Computed values

Crystal  Symmetry  Functional  Distance between the nearest yttrium and tellurium atoms [Å]  Distance between the nearest calcium and tellurium atoms [Å]  Distance between the nearest lanthanum and tellurium atoms [Å]
CaLa3Y2Te6  C2/m  r²SCAN+rVV10  3.06  3.10  3.21